Computed values

r2SCAN+rVV10 gives an unsupported (-111) nanosheet comprising 6 cationic layers of m-HfO2 (P21/c) (bare, doped with 1 Ta for Hf and 1 N for O per 44 Å² cell, dopants in the middle layers) (remark: not checked against measurements) a solution energy (taking up monoclinic TaON and giving off monoclinic HfO2) of 0.522 eV per Ta and an abs. change in face-to-face E_vac offset (doped vs. undoped) of 0.15 eV.